| Compound | Symmetry | System | Method | Remark | ΔEf [eV] |
|---|---|---|---|---|---|
| InAlO₂ | R-3m | neutral V_Al, vs. pure elements, 28 atoms/cell | DFT-r2SCAN | - | 11.42 |
| Sr₂YAsO₆ | R-3 | neutral V_O, vs. pure elements, 30 atoms/cell | DFT-r2SCAN | - | 4.70 |
| SrAu₁₁Cu | P-1 | neutral V_Au (next to 8 Au and 2 Cu), vs. pure elements, 26 atoms/cell | DFT-HSE06 | doubtful: it includes the strain energy of another functional's geometry | 0.97 |
| Ba3In3Ga2 | P63/mmc | neutral In-on-Ga antisite, 32-atom cell, from the pure elements | DFT-HSE06 | doubtful: it includes the strain energy of another functional's geometry | -0.09 |